Calculations on MoTaAs3 (No. 12) (uniaxially strained by -0.5% along [100]) with PBE yield a longest distance from Mo to its first shell of neighbours of 2.627 Å and a mean transverse strain of 0.154 %. With rev-vdW-DF2, we obtain for WMo3O12 (Pm) (+4.5% biaxial strain in the (001) plane) a longest distance from Mo to its first shell of neighbours of 2.284 Å and a strain normal to the (001) plane of -5.956 %. With PBE, we obtain for Mo2CoNiSi8 (No. 10) (at p = 12 GPa) a longest distance from Mo to its first shell of neighbours of 2.699 Å and a change in volume of -6.231 %. Calculations on ordered Zr0.5Ti0.5MoSi2 (No. 25) (uniaxially strained by -1% along [001]) with r²SCAN yield a longest distance from Mo to its first shell of neighbours of 2.598 Å and a mean transverse strain of 0.285 %. Calculations on Ti3MoCN3 (Amm2) with PBEsol yield a longest distance from Mo to its first shell of neighbours of 2.244 Å. With PBEsol, we obtain for NbMo2CrN4 (P2/m) (+2.25% uniaxial strain along [100]) a longest distance from Mo to its first shell of neighbours of 2.213 Å and a mean transverse strain of -0.550 %. Calculations on Mo2VReS8 (Pmm2) (-1.2% biaxial strain in the (010) plane) with r2SCAN+D3(BJ) yield a longest distance from Mo to its first shell of neighbours of 2.412 Å and a strain normal to the (010) plane of 0.360 %. Calculations on WMoGeSi3 (Cm) (+1% biaxial strain in the (001) plane) with PBEsol yield a longest distance from Mo to its first shell of neighbours of 2.691 Å and a strain normal to the (001) plane of -0.469 %. Calculations on Mo3ReS8 (Imm2) (+1.5% uniaxial strain along [100]) with PBE+D3(BJ) yield a longest distance from Mo to its first shell of neighbours of 2.430 Å and a mean transverse strain of -0.344 %. Calculations on ordered W0.75Mo0.25Se2 (No. 25) with rev-vdW-DF2 yield a longest distance from Mo to its first shell of neighbours of 2.545 Å. With rev-vdW-DF2, we obtain for ordered W0.25Mo0.75Te2 (No. 25) (biaxial ε∥ = -1.6%, (010) plane) a longest distance from Mo to its first shell of neighbours of 2.724 Å and a strain normal to the (010) plane of 0.835 %. With r²SCAN, we obtain for W2MoSi6 (No. 21) (biaxial ε∥ = +0.8%, (100) plane) a longest distance from Mo to its first shell of neighbours of 2.699 Å and a strain normal to the (100) plane of -0.375 %.